Computed values

* K3TeO3F3 in R3: HSE06+BSE lowest direct exciton binding energy 2.629 eV, first bright exciton energy EX 3.075 eV
* silver lithium tungsten oxide (AgLiWO4) in I-4: G0W0+BSE lowest direct exciton binding energy 1.376 eV, first bright exciton energy EX 4.251 eV, RI at 589 nm (incl. excitons) 1.864
* scheelite-type CaWO4, shear strain of +6.75% between the [110] and [001] directions: HSE06+BSE lowest direct exciton binding energy 1.404 eV, first bright exciton energy EX 4.472 eV, reflectivity at 589 nm 12.01 %, refractive index at 589 nm 2.061; vs experiment: unstrained CaWO4 (scheelite, I41/a): refractive index 1.918 (at 589 nm)
* CaTiN2O8 in P-3: HSE06+BSE lowest direct exciton binding energy 0.949 eV, first bright exciton energy EX 2.839 eV, RI at 589 nm (incl. excitons) 2.233
* α-cristobalite SiO2 in P41212, +2.25% shear strain between [001] and [100]: HSE06+BSE lowest direct exciton binding energy 1.260 eV, RI at 589 nm (incl. excitons) 1.524; vs experiment: unstrained SiO2 (low-cristobalite, P41212): refractive index 1.484 (at 589 nm, 298 K, synthetic, mean index, white light, immersion); unstrained SiO2 (α-quartz, P3121): exciton binding energy 0.6 eV (single crystal, approximate, absorption edge minus first exciton peak)
* Ge10H16O5 in P1, under 2 GPa: HSE06+BSE lowest direct exciton binding energy 0.791 eV, RI at 589 nm (incl. excitons) 2.275
* NaBrF6 in R-3m: HSE06+BSE lowest direct exciton binding energy 2.632 eV, first bright exciton energy EX 2.389 eV
* Li2N2C2SO in Pm: HSE06+BSE lowest direct exciton binding energy 2.599 eV, first bright exciton energy EX 4.439 eV, RI at 589 nm (incl. excitons) 1.830
* tetragonal CaTiO3 in I4/mcm: G0W0+BSE lowest direct exciton binding energy 0.491 eV, RI at 589 nm (incl. excitons) 2.438; vs experiment: CaTiO3 (perovskite, Pnma): refractive index 2.34 (at 589 nm)
* Ag2AlBO4 in I-4: HSE06+BSE lowest direct exciton binding energy 0.426 eV
* LuInPbCl6 in P312: HSE06+BSE (remark: doubtful) lowest direct exciton binding energy 0.857 eV, first bright exciton energy EX 3.844 eV, RI at 589 nm (incl. excitons) 2.091
* C6H18N8O6S2 in P-1: HSE06+BSE lowest direct exciton binding energy 2.378 eV, first bright exciton energy EX 3.483 eV